Computed values

Q: What does rev-vdW-DF2 give for solid Cu3(C5H7N2)3 (C5H7N2 has SMILES Cc1cc(C)[n-]n1) (molecular crystal, space group P-1, 2 formula units per primitive cell)?
A: The mean Cu-N bond length is 1.850 Å, the shortest intermolecular C-H contact is 2.63 Å, the shortest intermolecular N-H contact is 2.58 Å, the shortest intermolecular H-H contact is 2.19 Å and the shortest intermolecular Cu-Cu contact is 2.75 Å.